Crystal; Case; Method; Result
gaseous Al(OH); name: hydroxoaluminium; ωB97X-D3(BJ); R_Al–O 1.678 Å
the third transition state in the aqueous cleavage of the Al-O bond of AlF2(H2O)-OAl(OH)2(H2O) (a cluster model of Al2O3) by H2O2 (keeping its O-O bond); "3 further explicit waters, etchant at 1 mol/L, a path on which the metal first binds the new group; at this point: Al-O breaks"; B3LYP-D4/C-PCM; "interatomic distance r(Al-O) for the bond to the departing group 2.734 Å; absolute value of the imaginary frequency 82 cm⁻¹"